Simulation summary

* RhPO4 (space group Cmcm): r2SCAN dimensionless Fröhlich parameter α (electrons) 0.97, Fröhlich polaron binding energy for electrons 96.5 meV, Fröhlich hole–LO-phonon coupling constant α 1.23, Fröhlich polaron binding energy for holes 123.5 meV, effective mass of the large hole polaron 2.321 m_e, ⟨ħω_LO⟩ 99 meV